Crystal	Symmetry	Case	Method	Remark	Result	experimental value
D019 Fe3Ge	-	under uniaxial strain of +2.4% in the [0001] direction	r2SCAN meta-GGA	-	net spin moment 1.91 μB per atom	unstrained Fe3Ge (Ni3Sn type (D019), P63/mmc): saturation moment per atom = 1.65 μB (extrapolated to 0 K)
Ca2Si3O8	C2/m	-0.5% (001) biaxial strain	PET-OMat-S (machine-learned potential)	-	mean atomic volume 10.7 Å^3/atom	-
SbS	P-3m1	-	rVV10	-	single-crystal elastic constant C44 22.13 GPa; Poisson's ratio νH in the Hill approximation 0.280	-
Zr2AgAuZn4	Amm2	-	MACE-MPA-0 (machine-learned potential)	-	mean atomic volume 17.5 Å^3/atom	-
TaW2S2Se4	P3m1	4 GPa	rVV10	-	mean atomic volume 20.0 Å^3/atom	-
NbNiGe	P4/nmm	-	MACE-MPA-0 (machine-learned potential)	-	Hill-averaged shear modulus GH 66.67 GPa; Young's modulus (Voigt–Reuss–Hill average) 178.1 GPa; single-crystal elastic constant C11 231.0 GPa; single-crystal elastic constant C12 182.8 GPa; single-crystal elastic constant C13 131.8 GPa; single-crystal elastic constant C33 269.2 GPa	-
Cd4Hf3SnO12	P-1	under uniaxial strain of +3% in the [001] direction	TPSS	-	strong-absorption edge at α = 10 × 10⁴ cm⁻¹ 3.660 eV; reflectance at 589 nm 16.07 %; refractive index at 589 nm 2.338; extinction coefficient k at 589 nm 0.001; refractive index at 193 nm 2.384; extinction coefficient k at 193 nm 1.353	-
PdSnBi	R-3m	-	r2SCAN+rVV10	doubtful: it includes the strain energy of another functional's geometry	enthalpy of formation -0.27 eV per atom	-